DFT results

| Formula | Symmetry | System | Theory | Remark | Result |
|---|---|---|---|---|---|
| monoclinic HfO2(010) between TiN(001) electrodes | - | O atom (bonded to 2 Hf at 2.01 to 2.04 Å and 1 Ti at 2.14 Å; 3.0 Å from the defect's centre; 2.1 Å into the monoclinic HfO2(010) from the electrode's outer plane) at Al on Hf's site (3.3 Å into the monoclinic HfO2(010) from the electrode's outer plane) in a stack | PBEsol ΔSCF on r²SCAN geometries | atoms' shifts narrowly missed their lab check; one small model of the interface; the stack has a lower, rebuilt form; the oxide's binding energies are probably too high | O 1s BE (vs. EF, calibrated to one measured line) 530.84 eV |
| amorphous In-Ga oxide (In:Ga = 1:2) | - | Ga atom (bonded to 5 O; 3.29 Å from the defect) at interstitial H (charge +1; as a hydroxyl; nearest metals Ga at 2.5 Å, In at 2.6 Å, Ga at 2.6 Å, In at 2.7 Å and In at 2.9 Å) | r2SCAN | such values missed their lab check; a learned potential made the glass | C_Q(⁷¹Ga) -13.6 MHz; quadrupole asymmetry parameter η 0.26 |
| N2O* → NO* + N* on Ru(0001) precovered with 5.9 Cl/nm² | - | surface cell area 1.02 nm² | rev-vdW-DF2 | not checked against measurements | reaction energy E_rxn, non-interacting separate adsorbates -1.93 eV |
| bare β-Ga2O3(010) | - | surface O atom (bonded to N of the adsorbate; 2.0 Å above the adsorbate-free surface's top heavy atom) beside reacted NF3 (split into NO (with O from the slab, with no bond to the surface) and 3 × F (on Ga)), coverage 0.73 per nm² | r²SCAN+rVV10 | the surface is metastable, as it has a lower form; other products may be lower | length of the O-N bond to the adsorbed species 1.12 angstrom |
| diamond-cubic Ge | Fd-3m | C on Ge's site next to Si on Ge's site, at the measured lattice, charge 0, C3v symmetry, local vibrational mode: the 3rd highest of 4, 2-fold degenerate | PBEsol | - | harmonic wavenumber for a supercell of 64 lattice sites with single-k-point sampling 350 cm⁻¹ |
| ZrSi2 | #63 | diffusion of interstitial lithium, unit cell chosen so that c < a < b | r2SCAN | - | net Bader charge of the Li atom in the transition state 0.81 e; magnetic moment of Li at the transition state 0 μB; relaxation volume ΔV_rel at the transition state 14.5 Å^3; minimum Li-Si distance at the transition state 2.26 angstrom; minimum Li-Zr distance at the transition state 2.69 angstrom |
| gas-phase ligand exchange MoH2(EtCp)2 + AlH3 → MoH3(EtCp) + AlH2(EtCp) | - | - | r²SCAN-D4//ωB97X-D3(BJ) | not checked against measurements | enthalpy of reaction at 298 K 222.2 kJ mol⁻¹ |
| In-Ga-Zn oxide (amorphous, 4:2:3 metal atomic ratio) | - | O atom (bonded to 1 In, 1 Ga and 1 Zn; 3.72 Å from the defect) at an O vacancy with one H 2.2 Å away (charge -1; as H on metal; the missing O was bonded to 1 In, 1 Ga and 2 Zn; the metals nearest to the vacant site are Zn at 1.4 Å, Ga at 1.5 Å, Zn at 2.0 Å, In at 2.4 Å and Zn at 3.4 Å) | r2SCAN | not checked against measurements; a learned potential made the glass; it may ionize in a larger cell; metals trap two of the electrons, and in HSE06 such forms are almost never as stable as charge +1; without the cell's charged background, about 0.2 eV higher per unit of positive charge; with the core hole its sign may differ | initial-state O 1s core-level shift (CLS) from the mean O binding energy in the defect-free film 0.29 eV; initial-state O 1s core-level binding energy shift relative to the same atom in the defect-free structure -0.01 eV |
| gaseous HgI2 | - | derived from the crystal (space group P42/nmc, 8 formula units per primitive cell) | rev-vdW-DF2 | - | dipole moment 0.00 D; lowest harmonic vibrational frequency 49 cm⁻¹ |
| a free-standing (110) film of 2 cation layers cut from α-PbO2-type (Pbcn) SnO2 | - | indexed on a 4.7 × 5.7 × 5.2 Å cell, bare | r²SCAN+rVV10 | not checked against measurements | surface excess stress parallel to the cell edge of length 5.23 Å (positive values indicate tension) -2.31 N/m; in-plane surface stress normal to the 5.23 Å lattice vector (positive = tensile) -1.23 N/m; magnitude of the shear component of the surface stress along the 5.23 Å axis 0.00 N/m |
| (2×1) Si(100) with one iodine atom chemisorbed on each atom of the surface dimers | - | etch step (*Si)2(*SiI)SiI + H2O(g) → (*Si)2(*SiI)Si(OH) + HI(g) (H2O replacing I), 1.18 nm² surface cell | HSE06-D3(BJ)//r²SCAN+rVV10 | r2SCAN+rVV10 missed its lab check on barriers; a higher saddle may lie on the way; includes the strain of a crowded layer | reaction barrier measured from the adsorbed initial state 1.06 eV; ΔE‡ measured from the separated reactants 0.88 eV; reverse barrier from the adsorbed products 1.04 eV; effective activation energy Ea,eff (largest rise from any state to any subsequent state, desorption included) 1.06 eV |
| monoclinic HfO2 | - | sulfur-fluorine pair (S_{O}–F_{i}), charge 0, spin 1/2, on the O site with 3 Hf at a mean 2.08 Å, about C1 symmetry, nucleus: O with 4 Hf at 2.16 to 2.31 Å, 2.94 Å from the atom with the most spin | DD-PBE0 on HSE06 geometries | this charge is never the stable one; the sign means little, as η is near 1 | ¹⁷O NQCC 0.70 MHz |
| TiZrPb2O6 | #160 | rhenium-for-zirconium substitution | DD-RSH-CAM | - | minimum Re–O interatomic distance in charge state -1 1.98 angstrom; displacement of Re from the lattice site in charge state -1 0.16 angstrom; minimum Re–O interatomic distance in charge state -2 2.02 angstrom; displacement of Re from the lattice site in charge state -2 0.13 angstrom |
| one absorbed water molecule (undissociated or split into a hydroxyl pair) in amorphous InGaZnO4 at a reduced mass density of 5.53 g/cm³ | - | - | HSE06 | a learned potential made the glass; not checked against measurements, and a related check on crystals missed | standard deviation over sites beside voids of the energy as two hydroxyls minus that as the intact molecule 0.37 eV |
| reaction Rh(hfac)(CO)2* + H* → Rh(CO)2* + Hhfac* on Rh(100) | - | Hhfac: hexafluoroacetylacetone (enol), hfac: hexafluoroacetylacetonate | r²SCAN+rVV10//rev-vdW-DF2 | the same calculation in rev-vdW-DF2 missed its lab check | ETS − EIS, with the reactants adsorbed separately as the initial state 1.67 eV |
| trimethylchlorosilane adsorbed on clean ZrN(100) | - | molecular adsorbate, areal density 0.73 nm⁻² | rev-vdW-DF2 | the same calculation in r2SCAN+rVV10 missed its lab check; the program warned about an electronic state; at best metastable, as a reacted form is lower in r2SCAN+rVV10 | energy of adsorption, negative when adsorption is favorable -0.70 eV |